Pd₄Au₂Bi₃ (C2/m) was studied in r²SCAN, where its mean Pd Bader volume equals 17.9 Å^3, its mean Au Bader volume equals 22.0 Å^3 and its mean Bi Bader volume equals 22.2 Å^3. LiTi₃Cl₈ (Cm) was studied in r2SCAN+U+rVV10, where its valence band DOS mass equals 10 mₑ, its valence band effective density of states N_v at 300 K equals 8.2e+20 cm^-3 and its separation of the two highest valence bands in the VBM spin channel equals 0.02 eV. MnAu₃Te₄ (P4̄3m) was studied in r2SCAN+rVV10 (remark: metallic, and in good metals electrons carry most of the heat), where its Pugh ratio (K/G) equals 2.64, its longitudinal wave velocity equals 2.50 km/s, its shear wave velocity equals 1.25 km/s, its average sound velocity equals 1.41 km/s, its Debye temperature equals 140 K and its amorphous limit of the lattice thermal conductivity equals 0.31 W/m·K. Y2TiNbGe2 (P-4m2) was studied in r²SCAN, where its maximum local spin magnetic moment μ_spin within a sphere equals 0.16 μB. Ca₃MnO₄ (C2/m) was studied in r2SCAN+U, where its average volume per atom equals 13.0 Å^3/atom. Y₄Ni₃C₅ (C2/m) was studied in r²SCAN, where its NN C–C separation equals 1.35 Å, its minimum Ni–C interatomic distance equals 1.83 Å and its minimum Y–C interatomic distance equals 2.34 Å. Within r2SCAN+U, BaNiCo₂F₈ (P1̄) is found to have a hole mass 6° off [110] of 23 mₑ. K₄ZrTe₄ (P4₂/nmc) was studied in r2SCAN+rVV10 shifted to the HSE06 gap, where its long-wavelength refractive index equals 2.13, its ε_inf equals 4.56, its refractive index at 589 nm equals 2.32, its double refraction at long wavelengths equals 0.013, its refractive-index anisotropy at 589 nm equals 0.019 and its Abbe number equals 6.8.